InGaZnO4 (R3m) with F on 1% of the O sites (4.9×10²⁰ cm⁻³), crystal with Ga and Zn in separate layers, periodic array of neutral dopants, site beside 1 Ga and 3 Zn, at the undoped r2SCAN lattice, site symmetry 3m, no spin-orbit coupling by LAK on r2SCAN geometries (remark: the same calculation in HSE06 missed its lab check; another form is close in energy, and other methods may prefer it) -> Fermi level above the valence band edge 2.734 eV, rise of the absorption edge 0.758 eV, optical effective mass of the electrons 0.360 m_e, unscreened plasma energy 1.37 eV
hexagonal La2O3 (P-3m1), Ge on La's site next to N on O's site, charge +3, spin 1/2, on the O site with 4 La at a mean 2.39 Å, about C1 symmetry, nucleus: La with 7 O at 2.30 to 2.82 Å, 3.64 Å from the atom with the most spin by DD-PBE0 on HSE06 geometries (remark: the isotropic part lacks core polarization) -> isotropic ¹³⁹La hyperfine coupling a 7.24 MHz, axial ¹³⁹La hyperfine coupling b (A∥ = a + 2b) 3.83 MHz
otherwise bare GaN(10-10), reaction GaCl3(g) + NH2* → NH(GaCl2)* + HCl(g) (exchange with a surface group; the two bonds swap partners) at a surface Ga atom, co-adsorbed H on an adjacent N, slab supercell with 1.32 nm² surface area per side by RPBE//r2SCAN+rVV10 (remark: not checked against measurements) -> adsorption energy before reaction (negative if bound) -1.63 eV
single Sn adatom at a close-packed step on the Mo(110) surface by PBEsol (remark: the same calculation in r2SCAN+rVV10 missed its lab check on metal adatoms) -> adsorption energy at the step's foot, from the free atom (negative if bound) -5.484 eV
N2H4(ads) → NH2NH(ads) + H(ads) on chd-precovered (1.2 nm⁻²) Ru(10-15), 1.69 nm² cell, chd: 1,3-cyclohexadiene by r2SCAN+rVV10//rev-vdW-DF2 (remark: the same calculation in rev-vdW-DF2 missed its lab check on clean surfaces' barriers; any barrier to entering the layer is left out) -> energy of the transition state relative to the gas-phase reactant -1.07 eV
cubic Cu2O (Pn-3m, No. 224), pair made of H in an interstitial position and Cl on the O site, charge 0, atom: O with 4 Cu at 1.82 to 1.96 Å, 2.0 Å from the defect by HSE06 ΔSCF on r2SCAN geometries (remark: such values missed their lab check) -> core-level O 1s binding-energy shift (relative to the perfect crystal) -0.48 eV
luzonite-type AlGa3As4, Mo on the Ga site, ordered alloy by r2SCAN with HSE06 band edges (remark: less sure for a partly filled d or f shell) -> transition level above valence band (+1/0) 0.92 eV, transition level below conduction band (+1/0) 0.76 eV, transition level above valence band (0/-1) 1.44 eV, transition level below conduction band (0/-1) 0.23 eV
AlN (P63mc) at a doping level of 1.3×10²¹ cm⁻³ (2.78% substitution of Al by C), neutral dopants in periodic images, cell of undoped host at r2SCAN, Cs, no SOC by r2SCAN (remark: not checked against measurements) -> mean energy of the minority-spin C p level in the conduction band (above the valence band edge) 4.86 eV, bottom of the minority-spin C p level in the conduction band (above the valence band edge) 4.78 eV, top of the minority-spin C p level in the conduction band (above the valence band edge) 4.93 eV, filling of the minority-spin C p level in the conduction band 0.0 %, share on C of the minority-spin C p level in the conduction band 44 %
Ta (Im-3m), Ir on Ta's site by r2SCAN -> Bader charge of Ir -1.98 e, magnetic moment of Ir 0 μB, relaxation volume -5.8 Å³, shortest Ir-Ta distance 2.82 Å
extra Sc atom in organosilicate glass (SiCOH) with one methyl group to each Si, net charge +2, Fermi energy at midgap, cell average over ground-state sites by r2SCAN (remark: not checked against measurements; the glass is a bond-switching model) -> solution energy (against bulk Sc) 1.15 eV, solution energy (against a free Sc atom) -2.86 eV
Al2SbAs (P-4m2), La on Al's site, an ordered alloy by r2SCAN+rVV10 with HSE06 band edges (remark: a further charge may be stable) -> only stable charge 0.00 e
pre-reactive complex of the abstraction Nb(CH3O)5 + NH2 → Nb(CH3O)4(HCHO) + NH3 in the gas phase, multiplicity: doublet by ωB97X-D3(BJ) -> entropy at 298 K and 1 bar relative to the separated reactants -146.6 J/(mol K), Nb-N distance (additional bond between the two reactants) 2.29 Å, Nb-N Mayer bond order (additional bond between the two reactants) 0.41, O-N distance (additional bond between the two reactants) 2.34 Å, O-N Mayer bond order (additional bond between the two reactants) 0.19, total Hirshfeld charge on the first reactant's atoms -0.08 e
indium zinc oxide (amorphous, 5 In per 1 Zn), In atom (neighbours O at 2.12, 2.14, 2.16, 2.17, 2.19 and 2.28 Å; nearest metal In at 3.13 Å; 2.7 Å from the defect) at interstitial H (charge +1; as a hydroxyl; nearest metals In at 2.6 Å, In at 2.7 Å, In at 2.7 Å, In at 2.8 Å and In at 2.8 Å) by HSE06 ΔSCF on r2SCAN geometries (remark: not checked against measurements; a learned potential made the glass; without the cell's charged background, about 0.2 eV higher per unit of positive charge) -> core-level In 3d binding-energy shift (relative to its element's mean in the defect-free film) -0.37 eV
coherent epitaxial Si0.5Ge0.5 film on Si(001), Si atom (bonded to 2 Si at 2.36 Å and 1 Ge at 2.48 Å; 2.1 Å from the defect's centre; 6.0 Å into the Si0.5Ge0.5 from the interface) at a Ge vacancy (charge -2; 4.9 Å into the Si0.5Ge0.5 from the interface) in a stack by HSE06 (remark: one small model of the interface) -> intrinsic-atomic-orbital (IAO) charge of Si (ground state) -0.06 e
a Si vacancy near the interface of Hf0.5Zr0.5O2/SiO2 on Si(001), 7.2 Å into the Si from interface 1, the upper (001) face of Si against SiO2, at a site bonded to 4 Si by HSE06 (remark: one site in one model) -> net spin moment (charge state +1) 1 μB, shortest distance across the vacancy, Si-Si (charge state +1) 3.54 Å, largest Hirshfeld spin of one atom, on Si (charge state +1) 0.47 μB
alpha-quartz SiO2, pair made of Hf on the Si site and Al on the Si site, charge 0, C1 symmetry, local vibrational mode: the only one, mostly of atoms other than the defect's Al, in a phonon gap by PBEsol at r2SCAN's lattice (remark: its lab check passed, but had no case like this) -> harmonic wavenumber 985 cm-1